SrSnS3 [Pnma] | G0W0@r²SCAN (with r²SCAN's spin-orbit coupling added) | theoretical lowest direct G₀W₀ quasiparticle gap including SOC 2.13 eV | theoretical energy difference between the lowest direct and fundamental quasiparticle gaps (G₀W₀ including spin–orbit coupling) 0.30 eV
InGa(BO3)2 [R-3] | G0W0@r²SCAN (with r²SCAN's spin-orbit coupling added) | theoretical lowest direct G₀W₀ quasiparticle gap including SOC 6.54 eV | theoretical energy difference between the lowest direct and fundamental quasiparticle gaps (G₀W₀ including spin–orbit coupling) 0.22 eV
Ag5Au3S4 [No. 1] | G0W0@r²SCAN (with r²SCAN's spin-orbit coupling added) | theoretical lowest direct G₀W₀ quasiparticle gap including SOC 1.85 eV | theoretical energy difference between the lowest direct and fundamental quasiparticle gaps (G₀W₀ including spin–orbit coupling) 0.04 eV
GaSnS3 [No. 162] | G0W0@r²SCAN (with r²SCAN's spin-orbit coupling added) | theoretical lowest direct G₀W₀ quasiparticle gap including SOC 1.63 eV | theoretical energy difference between the lowest direct and fundamental quasiparticle gaps (G₀W₀ including spin–orbit coupling) 0.77 eV